According to MGGAC, a (10-10)-oriented surface of hexagonal MgFe2 (P63/mmc) (film thickness 4.1 Å) has a net magnetic moment μ of 1.85 Bohr magnetons per atom.
According to vdW-DF-cx, Bi substituting for Te in PbTe (Cmcm) (1 in 16) (remark: doubtful: it includes the strain energy of another functional's geometry) has a substitution energy of 1.25 eV.
At the r2SCAN+D3(BJ) level, CuZnBi (Cmcm) shows a lattice parameter a of 3.204 Å, a unit-cell edge length b of 19.11 Å, a c-axis length of 3.887 Å, a mass per unit volume of 9.428 g cm⁻³, an average distance from each atom to its closest neighbor of 2.635 Å and a mean spacing of neighbouring layers of 9.556 Å.
At the PET-OMAD-S (machine-learned potential) level, a (110)-oriented surface of tetragonal ordered TaW0.8Mo0.2 (P4/mmm) (film thickness 9.1 Å) shows a surface energy of 3.05 J m-2.
At the DFT-HSE06 level, orthorhombic ordered Cs1.5Rb0.5PdH2 (Amm2) shows an elastic-constant Debye temperature TD of 122.6 K.
According to DFT-HSE06, Engel's salt (KMgH9C2O10) has a computed largest spacing between adjacent energy levels near the Fermi level of 7.031 eV and a computed HOMO-LUMO energy gap ΔEHL of 7.031 eV.
According to r2SCAN+D3(BJ), Zn substituting for Al (site 1 of 3) in GaAl3N2As2 (Pm) (1 in 12) (remark: doubtful) has a D(E) averaged from about 0.4 eV below to about 0.4 eV above EF of 0.110 states/eV per atom.
At the DFT-r2SCAN level, a (10-10)-oriented surface of hexagonal CaMg3 (P63/mmc) (film thickness 11.7 Å) shows a work function φ of 2.92 eV.